{"formula": "tetragonal Ta₇Ru intermetallic", "sg": "I4/mmm", "xc": "hybrid DFT (HSE06)", "density of states within about 0.2 eV of the Fermi level [states/eV per atom]": 0.674, "shear modulus (Hill average) [GPa]": 68.55, "Young's modulus (Hill average) [GPa]": 186.3, "elastic constant C11 [GPa]": 312.4, "elastic constant C12 [GPa]": 183.3, "elastic constant C13 [GPa]": 170.6}
{"formula": "trigonal niobium chromium aluminum carbide (NbCr₃Al₂C₂)", "sg": "P3m1", "xc": "DFT (PBEsol)", "density of states within about 0.2 eV of the Fermi level [states/eV per atom]": 0.718, "shear modulus (Hill average) [GPa]": 134.7, "Young's modulus (Hill average) [GPa]": 327.6, "elastic constant C11 [GPa]": 362.8, "elastic constant C12 [GPa]": 90.29, "elastic constant C13 [GPa]": 119.8}